## additional O atom in a-Ti$_{37}$Al$_{27}$C$_{36}$, in one cell, at the highest saddle of the easiest endless path, with nearby atoms Al 1.77, Al 1.78, Ti 2.12 Å away
r2SCAN meta-GGA results
remark: a learned potential made the glass
approximate volume change per added O atom: 7.4 Å³
Δr$_{max}$ over all host atoms (found for Al): 0.25 Å